First-principles data

Formula  Symmetry  System  Theory  Remark  Result
orthorhombic Ca2BiO6As  Cmc21, orthorhombic  absolute temperature 300 K  r2SCAN  -  intragrain lattice thermal conductivity along a for a grain size of 100 nm 1.4 W/(m·K); lattice thermal conductivity κL of an individual 100 nm crystallite along the b axis 0.91 W/(m·K); κL along c in a single 100 nm grain 2.0 W/(m·K)
hexagonal TaRhBa2O6  P63/mmc, hexagonal  absolute temperature 600 K  r2SCAN  -  frequency at which the normalised accumulated lattice thermal conductivity reaches 50% 62 1/cm; frequency at which the normalised accumulated lattice thermal conductivity reaches 90% 258 1/cm
hexagonal GaInS3  P61, hexagonal  absolute temperature 600 K  r2SCAN  -  median free path ℓ of the phonons that carry heat 57 nm; median group velocity vg of the heat carriers 2.0 km/s; median relaxation time of heat-carrying phonons 25 ps
Na(CH4ON2)Cl·H2O  C2  holes  r2SCAN with spin–orbit coupling  The holes are so heavy that they may hop rather than move in bands, which the calculation assumes  600 K Seebeck coefficient when doped to 1e+18 carriers per cubic centimeter 800 uV/K; 600 K Seebeck coefficient when doped to 1e+19 carriers per cubic centimeter 601 uV/K; 600 K Seebeck coefficient when doped to 1e+20 carriers per cubic centimeter 403 uV/K; 600 K Seebeck coefficient when doped to 1e+21 carriers per cubic centimeter 203 uV/K
rhombohedral AlInSb2  R3m, rhombohedral  -  r2SCAN+rVV10  -  phonon contribution to the Helmholtz free energy (T = 50 K) 28 meV per atom; phonon contribution to the Helmholtz free energy (T = 100 K) 22 meV per atom; phonon contribution to the Helmholtz free energy (T = 200 K) -1 meV per atom; phonon contribution to the Helmholtz free energy (T = 298 K) -35 meV per atom; phonon contribution to the Helmholtz free energy (T = 600 K) -184 meV per atom; phonon contribution to the Helmholtz free energy (T = 1000 K) -439 meV per atom
monoclinic CuGa2Cl8 (copper(II) tetrachlorogallate)  P21/c, monoclinic  -  r2SCAN+rVV10  -  rms displacement of Cu along the a axis at 298 K 0.169 Å; Cu rms displacement from equilibrium along b, ⟨u_b²⟩^(1/2), at 298 K 0.181 Å; √⟨u_c²⟩ of Cu at 298 K 0.169 Å; rms displacement of Ga along the a axis at 298 K 0.168 Å; Ga rms displacement from equilibrium along b, ⟨u_b²⟩^(1/2), at 298 K 0.165 Å; √⟨u_c²⟩ of Ga at 298 K 0.144 Å
triclinic In2SiS3  P-1, triclinic  hole carriers  HSE06 with spin–orbit coupling  -  300 K Seebeck coefficient when doped to 1e+18 carriers per cubic centimeter 531 uV/K; 300 K Seebeck coefficient when doped to 1e+19 carriers per cubic centimeter 335 uV/K; 300 K Seebeck coefficient when doped to 1e+20 carriers per cubic centimeter 156 uV/K; 300 K Seebeck coefficient when doped to 1e+21 carriers per cubic centimeter 46 uV/K
cubic Rh3SmC  Pm-3m, cubic  hole carriers  r2SCAN with spin–orbit coupling  The undoped crystal's own electrons and holes change the coefficient by 10 μV/K or more up to 10²⁰ per cm³ at 300 K, up to 10²¹ at 600 K and up to 10²¹ at 900 K, and the second set's often at heavier doping and lower temperature too. Those values, of which some even have their sign reversed, hang on the overlap, and on giving electrons and holes the same relaxation time. r2SCAN can close a real gap. In the DFT code and without spin-orbit coupling, HSE06 gives these bands no gap  highest power factor normalised by the relaxation time at 600 K 0.075 ×10¹⁰ W/(m K² s); highest power factor normalised by the relaxation time at 900 K 0.77 ×10¹⁰ W/(m K² s)
WO2F2  Cmcm  -  r2SCAN+rVV10  -  E_form -2.64 eV atom⁻¹
trigonal Hf2CN4  P-3m1, trigonal  electrons as charge carriers  HSE06 with spin–orbit coupling  -  600 K Seebeck coefficient when doped to 1e+18 carriers per cubic centimeter -656 uV/K; 600 K Seebeck coefficient when doped to 1e+19 carriers per cubic centimeter -457 uV/K; 600 K Seebeck coefficient when doped to 1e+20 carriers per cubic centimeter -262 uV/K; 600 K Seebeck coefficient when doped to 1e+21 carriers per cubic centimeter -84 uV/K
monoclinic VP4 (vanadium tetraphosphide)  C2/c, monoclinic  -  r2SCAN  without LO-TO splitting  highest-frequency Γ mode without LO–TO splitting 508 1/cm
ZnO2  Pa-3  -  r2SCAN  -  direction-averaged coefficient of linear thermal expansion (CLTE) at 300 K 9.1 ×10⁻⁶ K⁻¹; average linear thermal expansion coefficient between 300 and 1000 K 10.6 ×10⁻⁶ K⁻¹; fully quasi-harmonic thermal expansion coefficient at 300 K 9.5 ×10⁻⁶ K⁻¹; mode-averaged Grüneisen parameter ⟨γ⟩ at T = 300 K 1.32; isochoric temperature derivative of pressure at 300 K 4.4 MPa/K; relative volume increase due to zero-point motion 0.80 % of volume